crystal  space group  theory  Pb-site bond length averaged over the 7 nearest neighbours [Å]
PbVO₃  P2₁/m, No. 11  PBEsol  2.661
PbAl₂O₄ (lead aluminate)  P2₁/m, No. 11  HSE06  2.636